First-principles data

Task: estimate the PBEsol result for Zr2Ti2MoC4 in Cm, no. 8.
Answer: DOS within ~0.4 eV of EF 0.448 states/eV per atom and alloy formation enthalpy from the I4/m parent compounds Ti4MoC4 and Zr4MoC4 55.98 meV per atom

Q: What does PBEsol give for a neutral Sb-on-Ga antisite (SbGa) (site 4 of 7) in Ga7As3Sb4 in Cm, no. 8 (42-atom cell, from the pure elements)?
A: The E_form is 1.60 eV.

Task: estimate the HSE12s result for the (010) surface of BeCdSe2 in Pmc21 (20.9 Å film).
Answer: calculated lowest direct band-gap energy E_dir 2.672 eV

Task: estimate the PET-OMat-S (machine-learned potential) result for the Mg5AgIn4 (110) surface in P4/mmm, no. 123 (6.9 Å film).
Answer: surface energy γ 0.54 J/m^2

Task: estimate the r2SCAN result for the NbAu2Ag (110) surface in P4/mmm, no. 123 (8.1 Å film).
Answer: DOS within ~0.2 eV of EF 0.831 states/eV per atom

Q: What does PET-OMat-S (machine-learned potential) give for a neutral Ga interstitial in Ga6Al2N5P3 in Cm (32-atom cell, from the pure elements)?
A: The E_form is 3.68 eV.

Task: estimate the BEEF-vdW result for the Zr6B2CS3 (100) surface in C2/m, no. 12 (22.5 Å film).
Answer: DOS within ~0.2 eV of EF 0.340 states/eV per atom

Task: estimate the r2SCAN result for Ni substituting for Co in CaCo4Cu3O12 in Im-3 (1 in 8).
Answer: a 7.145 Å, average bond length at the dopant site (6 nearest neighbors) 1.971 Å and change in average atomic volume 0.128 %

Task: estimate the PBEsol+D3 result for neutral interstitial H (H_i) in Mg3AlB8 in P6/mmm, no. 191 (48-atom cell, from the pure elements) (remark: doubtful: it includes the strain energy of another functional's geometry).
Answer: E_form 0.52 eV

Task: estimate the LDA result for a neutral Ga-on-Mg antisite (GaMg) in Ba2Mg2Ga in C2/c, no. 15 (40-atom cell).
Answer: DOS within ~0.4 eV of EF 0.726 states/eV per atom

Task: estimate the PBEsol result for O-site As (AsO) (site 8 of 8) in SiO2 in C2/m, no. 12 (1 in 24).
Answer: substitutional energy 6.31 eV

Task: estimate the LDA result for the TiRh6Al5 (010) surface in Cmmm, no. 65 (12.6 Å film).
Answer: electron work function 5.15 eV

Q: What does GFN1-xTB (tight binding) give for Si-site P (PSi) (site 6 of 14) in ordered Ge0.125Si0.875 in P1, no. 1 (1 in 28)?
A: The calculated widest gap in the density of states around EF is 0.509 eV and the calculated highest occupied to lowest unoccupied eigenvalue gap is 0.000 eV.

Q: What does r2SCAN give for the (001) surface of CrPd4 in I4/m (7.7 Å film) (remark: not the ground state)?
A: The electron work function is 4.77 eV.

Task: estimate the r2SCAN result for the AgAlS2 (100) surface in Pna21, no. 33 (9.9 Å film).
Answer: surface energy γ 0.54 J/m^2

Task: estimate the r2SCAN result for a neutral Nb monovacancy (VNb) in ZrNbAl4 in F-43m, no. 216 (24-atom cell).
Answer: DOS within ~0.4 eV of EF 0.505 states/eV per atom

Q: What does PBEsol give for a neutral As monovacancy (VAs) (site 1 of 3) in Ga9NAs8 in P31m, no. 157 (36-atom cell, from the pure elements)?
A: The E_form is 2.65 eV.

Q: What does HSE06 give for the (001) surface of CaSe2O5 in C2/c (5.4 Å film)?
A: The calculated lowest direct band-gap energy E_dir is 5.267 eV.

Q: What does HSE06 give for a neutral Sc monovacancy (VSc) in LiScPdSn in F-43m, no. 216 (32-atom cell)?
A: The calculated widest gap in the density of states around EF is 0.298 eV and the calculated highest occupied to lowest unoccupied eigenvalue gap is 0.000 eV.

Q: What does r²SCAN+SOC give for the MgLaRhGe2 (100) surface in I-4m2, no. 119 (10.4 Å film) (remark: doubtful: it includes the strain energy of another functional's geometry)?
A: The surface energy γ is 1.38 J/m^2.

Task: estimate the PBEsol result for La-site Y (YLa) in La6RhCo2 in P-31m, no. 162 (1 in 18).
Answer: substitutional energy 0.05 eV

Q: What does PBEsol give for Cr substituting for Sb (3-fold site) in Sb2AsS2 in C2/m (1 in 12)?
A: The calculated highest occupied to lowest unoccupied eigenvalue gap is 0.102 eV.

Task: estimate the PBEsol result for LaIr2In2 in I4/mmm.
Answer: V/N 21.6 A^3/atom

Q: What does r2SCAN give for the Ti2NbMoC4 (11-20) surface in R-3m, no. 166 (7.7 Å film)?
A: The surface energy γ is 3.30 J/m^2.